Computed values

DFT-PBE predicts that Cs$_{2}$LiS$_{4}$V in Fddd has a volumetric mass density of 2.90 g cm⁻³, an E$_{hull}$ (compound itself excluded from the hull) of -39 meV/atom and a cohesive energy of 3.82 eV/atom.
r2SCAN+U predicts that ZnCo2O4 in I-4 has a heat of formation of -1.2 eV/atom.
DFT-r2SCAN gives Co8Pt in I4/mmm a heat of formation of 0.0 eV/atom.
DFT-HSE06 predicts that CuLiS in C2/c has a net magnetization of 0.0 μ_B/atom.